DFT results

Co3Te4 (Fd-3m) was studied in r2SCAN meta-GGA, where its maximum on-site magnetic moment equals 1.83 μB, its μ_0M_s equals 0.00 T, its Fermi-level spin polarization magnitude equals 0.00 % and its energy of the lowest non-ferromagnetic order relative to the ferromagnetic state equals -14 meV per magnetic atom.
Within HSE06+D3, trigonal PdCrSe3 (No. 162) (remark: the magnetic order is undecided) is found to have a maximum on-site magnetic moment of 2.88 μB, a μ_0M_s of 0.00 T and an energy of the lowest non-ferromagnetic order relative to the ferromagnetic state of -8 meV per magnetic atom.
Within r2SCAN+U, K2CuCl4 (P42/mnm) is found to have a maximum on-site magnetic moment of 0.55 μB, a μ_0M_s of 0.00 T and an energy of the lowest non-ferromagnetic order relative to the ferromagnetic state of -6 meV per magnetic atom.
ZrCo4In (F-43m) was studied in r2SCAN meta-GGA, where its maximum on-site magnetic moment equals 1.86 μB, its μ_0M_s equals 0.91 T, its Fermi-level spin polarization magnitude equals 43 % and its energy of the lowest non-ferromagnetic order relative to the ferromagnetic state equals 40 meV per magnetic atom.